{"formula": "Ca2Ir2Zn3", "sg": "#12", "xc": "r²SCAN", "Ca-3d N(EF) per eV per Ca atom": 0.31, "Ir-5d N(EF) per eV per Ir atom": 0.51, "Zn-3d N(EF) per eV per Zn atom": 0.015}
{"formula": "La4ON3", "sg": "#221", "xc": "r²SCAN", "La-5d N(EF) per eV per La atom": 0.31, "La-4f N(EF) per eV per La atom": 0.043, "O-2p N(EF) per eV per O atom": 0.016, "N-2p N(EF) per eV per N atom": 0.054}
{"formula": "Zr3Ni2Zn9", "sg": "#71", "xc": "r²SCAN", "Zr-4d N(EF) per eV per Zr atom": 1.24, "Ni-3d N(EF) per eV per Ni atom": 0.55, "Zn-3d N(EF) per eV per Zn atom": 0.014}
{"formula": "K3TlMn2Cl9", "sg": "P-3m1", "xc": "r2SCAN+U+rVV10", "Tl-6s N(EF) per eV per Tl atom": 0.50, "Tl-6p N(EF) per eV per Tl atom": 0.00, "Mn-3d N(EF) per eV per Mn atom": 0.042, "Cl-3p N(EF) per eV per Cl atom": 0.055}
{"formula": "Ca3Mg4Si4", "sg": "Immm", "xc": "r²SCAN", "Ca-3d N(EF) per eV per Ca atom": 0.15, "Si-3p N(EF) per eV per Si atom": 0.11}
{"formula": "CrRh6Ir2", "sg": "#12", "xc": "r²SCAN", "Cr-3d N(EF) per eV per Cr atom": 0.77, "Rh-4d N(EF) per eV per Rh atom": 1.07, "Ir-5d N(EF) per eV per Ir atom": 0.97}
{"formula": "Ti3VN4", "sg": "#221", "xc": "r²SCAN", "Ti-3d N(EF) per eV per Ti atom": 0.49, "V-3d N(EF) per eV per V atom": 0.44, "N-2p N(EF) per eV per N atom": 0.093}
{"formula": "La4BiTe2S", "sg": "P2/m", "xc": "r2SCAN+rVV10", "La-5d N(EF) per eV per La atom": 0.72, "La-4f N(EF) per eV per La atom": 0.15, "Bi-6s N(EF) per eV per Bi atom": 0.003, "Bi-6p N(EF) per eV per Bi atom": 0.096, "Te-5s N(EF) per eV per Te atom": 0.003, "Te-5p N(EF) per eV per Te atom": 0.074}
{"formula": "BaPd2P4", "sg": "#139", "xc": "r²SCAN", "Ba-5d N(EF) per eV per Ba atom": 0.12, "Pd-4d N(EF) per eV per Pd atom": 0.26, "P-3p N(EF) per eV per P atom": 0.21}
{"formula": "Mg2NiGa", "sg": "#194", "xc": "r²SCAN", "Ni-3d N(EF) per eV per Ni atom": 0.30, "Ga-4s N(EF) per eV per Ga atom": 0.042, "Ga-4p N(EF) per eV per Ga atom": 0.53}
{"formula": "AuSn", "sg": "#11", "xc": "r²SCAN", "Au-5d N(EF) per eV per Au atom": 0.10, "Sn-5s N(EF) per eV per Sn atom": 0.098, "Sn-5p N(EF) per eV per Sn atom": 0.48}
{"formula": "Mg9In2Al", "sg": "#123", "xc": "r²SCAN", "In-5s N(EF) per eV per In atom": 0.056, "In-5p N(EF) per eV per In atom": 0.60, "Al-3p N(EF) per eV per Al atom": 0.61}